| Crystal | Case | Theory | Remark | Solution energy (taking up corundum and H2O and giving off monoclinic HfO2) [eV per Al] |
|---|---|---|---|---|
| a free-standing (-111) film of 6 cation layers cut from monoclinic (P21/c) HfO2 | with 2 H2O taken up on each face, doped with 1 Al for Hf and 1 interstitial H per 44 Å² cell, dopants in the outermost cation layer | one-shot HSE06 on r2SCAN+rVV10 orbitals and geometries | not checked against measurements | 0.367 |